Computed values

YRuRhSi2 (space group I-4m2, No. 119) / DFT (r2SCAN) / color coordinate L*: 77 / CIELAB a*: -5 / CIELAB b*: 11 / CIELAB chroma C*: 12
C18H14Cl2CoN2 (space group P2/c) / r²SCAN+rVV10 / magnetic moment: 0.00 μB/atom
AgPdAuO4 (space group Imma, No. 74) / DFT (r2SCAN) / bulk modulus K: 123 GPa
BaAg2NiF6 (space group P21/c) / r²SCAN+U / m*_DOS (electrons): 0.40 mₑ / conduction-band effective DOS at 300 K: 6.3e+18 cm⁻³ / CB1–CB2 separation within the CBM spin channel: 1.74 eV / energy offset to the CBM of the other spin channel: 0.02 eV / hole effective mass: 6.2 mₑ / m_dh*: 4.9 mₑ